* O-vacancy defect in a-InGaZnO4 cooled at 3 K ps⁻¹, number of atoms: 168, sample index: 7: DD-PBE0 + transition-state theory with r2SCAN prefactors (remark: a learned potential made the glass; not checked against measurements) log10 of the defect diffusivity in cm²/s, charge +2, 100 °C -20.8, log10 of the defect diffusivity in cm²/s, charge +2, 200 °C -17.0, log10 of the defect diffusivity in cm²/s, charge +2, 300 °C -14.5, log10 of the defect diffusivity in cm²/s, charge +2, 400 °C -12.7